orthorhombic Hf2ZrScNb4 [Cmm2], 1/1 superlattice
functional: vdW-DF2
formation energy: 0.09 eV per atom

trigonal HfNbSeSTe2 [P3m1], 2/2 superlattice
functional: HSE
remark: doubtful: it includes the strain energy of another functional's geometry
formation energy: -0.99 eV per atom

tetragonal CuIn2AsS2 [I-4m2]
functional: PET-OMat-S (machine-learned potential)
formation energy: -0.38 eV per atom

orthorhombic ordered IrSn0.5Ge0.5 [Pmma], 1/1 superlattice
functional: r²SCAN
formation energy: -0.20 eV per atom

tetragonal La2Lu2SiGeO [I4mm], 1/1 superlattice
functional: SevenNet-l3i5 (machine-learned potential)
formation energy: -1.45 eV per atom

orthorhombic Hf2IrPdSi2 [Pmc21], 1/1 superlattice
functional: TPSS
remark: doubtful: it includes the strain energy of another functional's geometry
formation energy: -1.04 eV per atom

Zr4FeCo [I422]
functional: GGA-PBEsol
formation energy: -0.24 eV per atom

tetragonal VCoSi2 [P4/nmm]
functional: LDA
remark: doubtful: it includes the strain energy of another functional's geometry
formation energy: -0.52 eV per atom